Simulation summary

| compound | system | method | remark | thermochemical threshold energy at 0 K [eV] |
|---|---|---|---|---|
| gas-phase ion-pair dissociation e⁻ + FeBr(CO)3 → Fe(CO)3⁺ + Br⁻ + e⁻ | - | ωB97M-V//ωB97X-D3(BJ) | not checked against measurements; far from the other functionals; a ground state's spin is unsure | 6.46 |
| GeCl2⁻ + Cl dissociation channel of electron attachment to an isolated GeCl3 molecule | - | ωB97M-V//ωB97X-D3(BJ) | not checked against measurements | 0.47 |
| gas-phase dissociative electron attachment e⁻ + ZnCl(iPr-amd) → Zn(iPr-amd) + Cl⁻ | iPr-amd: N,N'-diisopropylacetamidinato | r2SCAN-D4//ωB97X-D3(BJ) | not checked against measurements | 1.09 |
| the gas-phase ion-pair formation e⁻ + CF3CH2 → CF3CH⁺ (rearranged) + H⁻ + e⁻ | parent molecule: 2,2,2-trifluoroethyl radical | ωB97M-V//ωB97X-D3(BJ) | not checked against measurements | 11.53 |
| gas-phase dissociative electron attachment e⁻ + PCl2(SMe) → PCl(SMe)⁻ + Cl | - | CCSD(T)//ωB97X-D3(BJ) | not checked against measurements | 1.45 |
| gas-phase ion-pair formation e⁻ + SiH2(thf) → SiH2⁻ + THF⁺ + e⁻ | thf: tetrahydrofuran | ωB97M-V//ωB97X-D3(BJ) | not checked against measurements | 9.18 |
| gas-phase dissociative ionization e⁻ + Nb(vinyl)F4 → NbF4⁺ + C2H3 + 2 e⁻ | - | r2SCAN-D4//ωB97X-D3(BJ) | not checked against measurements | 10.71 |
| gas-phase ion-pair formation e⁻ + InF3(NCMe) → InF3⁻ + MeCN⁺ + e⁻ | NCMe: acetonitrile | r2SCAN-D4//ωB97X-D3(BJ) | not checked against measurements | 10.25 |
| gas-phase dissociative ionization e⁻ + MoCl3(NCMe) → MoCl2(NCMe) + Cl⁺ + 2 e⁻ | NCMe: acetonitrile | r2SCAN-D4//ωB97X-D3(BJ) | not checked against measurements | 16.01 |
| the gas-phase dissociative electron attachment e⁻ + MoClBr4 → MoClBr3 + Br⁻ | - | PBE0-D3(BJ)//ωB97X-D3(BJ) | not checked against measurements | -2.00 |
| gas-phase dissociative ionization e⁻ + AlMe2(acac) → AlMe2⁺ + acac + 2 e⁻ | acac: acetylacetonato | ωB97M-V//ωB97X-D3(BJ) | not checked against measurements | 11.98 |
| dissociative electron capture by gaseous HfF3(NH3) to form the HfF3⁻ anion and neutral NH3 | - | B2GP-PLYP-D3(BJ)//ωB97X-D3(BJ) | not checked against measurements | -0.31 |
| gas-phase ion-pair formation e⁻ + MoMeCl → MoMe⁺ + Cl⁻ + e⁻ | - | B2GP-PLYP-D3(BJ)//ωB97X-D3(BJ) | not checked against measurements | 7.80 |
| the gas-phase dissociative electron attachment e⁻ + SeMeBr → SeBr + CH3⁻ | - | r2SCAN-D4//ωB97X-D3(BJ) | not checked against measurements | 2.48 |
| the gas-phase dissociative electron attachment e⁻ + GaH2(NMe2) → GaH(NMe2) + H⁻ | - | r2SCAN-D4//ωB97X-D3(BJ) | not checked against measurements | 2.69 |
| the gas-phase dissociative electron attachment e⁻ + SiH3Me → SiH3⁻ + CH3 | - | ωB97M-V//ωB97X-D3(BJ) | not checked against measurements | 2.37 |
| gas-phase dissociative ionization e⁻ + SiH2(thf) → SiH2⁺ + THF + 2 e⁻ | thf: tetrahydrofuran | B2GP-PLYP-D3(BJ)//ωB97X-D3(BJ) | not checked against measurements | 9.86 |
| reaction PH2Cl(g) + e⁻ → PHCl⁺(g) + H(g) + 2e⁻ | - | r2SCAN-D4//ωB97X-D3(BJ) | not checked against measurements | 12.38 |
| the gas-phase dissociative ionization e⁻ + 1,4-C6H4F2 → C6H4F⁺ (SMILES Fc1cc[c]cc1) + F + 2 e⁻ | parent molecule: 1,4-difluorobenzene | ωB97M-V//ωB97X-D3(BJ) | - | 13.93 |
| gas-phase ion-pair dissociation e⁻ + SiH3O → SiH3⁺ + O⁻ + e⁻ | parent molecule: siloxy radical | PBE0-D3(BJ)//ωB97X-D3(BJ) | not checked against measurements | 11.33 |
| gas-phase dissociative electron attachment e⁻ + SnHMe3 → SnMe3⁻ + H | - | B2GP-PLYP-D3(BJ)//ωB97X-D3(BJ) | not checked against measurements | 1.60 |
| the gas-phase dissociative electron attachment e⁻ + MeNH2 → NHMe⁻ + H | parent molecule: methylamine | r2SCAN-D4//ωB97X-D3(BJ) | not checked against measurements | 3.72 |
| the gas-phase ion-pair formation e⁻ + TaOCl3 → TaOCl2⁺ + Cl⁻ + e⁻ | - | CCSD(T)//ωB97X-D3(BJ) | not checked against measurements | 9.98 |
| Cl⁺ fragment ion production via e⁻ + LuCl3 → LuCl2 + Cl⁺ + 2e⁻ in the gas phase | - | PBE0-D3(BJ)//ωB97X-D3(BJ) | not checked against measurements | 18.07 |
| O⁺ fragment ion production via e⁻ + OsO2F → OsOF + O⁺ + 2e⁻ in the gas phase | - | CCSD(T)//ωB97X-D3(BJ) | not checked against measurements; a large triples correction | 19.58 |
| gas-phase ion-pair dissociation e⁻ + OsI2 → OsI⁺ + I⁻ + e⁻ | - | r2SCAN-D4//ωB97X-D3(BJ) | not checked against measurements | 8.18 |
| the gas-phase dissociative electron attachment e⁻ + IrCp(C2Me2)(CO) → Ir(C2Me2)(CO)⁻ + Cp | C2Me2: 2-butyne | r2SCAN-D4//ωB97X-D3(BJ) | not checked against measurements | 1.88 |
| gas-phase dissociative electron attachment e⁻ + Ir(acac)2 → Ir(acac) + acac⁻ | acac: acetylacetonato | B2GP-PLYP-D3(BJ)//ωB97X-D3(BJ) | not checked against measurements | 2.33 |
| reaction SeCl(NH2)(g) + e⁻ → Se(NH2)⁺(g) + Cl(g) + 2e⁻ | - | PBE0-D3(BJ)//ωB97X-D3(BJ) | not checked against measurements | 11.19 |
| gas-phase dissociative ionization e⁻ + GeMe(OH)2 → Ge(OH)2 + CH3⁺ + 2 e⁻ | - | r2SCAN-D4//ωB97X-D3(BJ) | not checked against measurements | 11.13 |
| gas-phase electron-impact dissociative ionization WF4(NH2) + e⁻ → NH2⁺ + WF4 + 2e⁻ | - | B2GP-PLYP-D3(BJ)//ωB97X-D3(BJ) | not checked against measurements | 14.74 |
| gas-phase dissociative ionization e⁻ + ZnEt(OSiMe3) → Zn(OSiMe3) + C2H5⁺ + 2 e⁻ | - | r2SCAN-D4//ωB97X-D3(BJ) | not checked against measurements | 11.07 |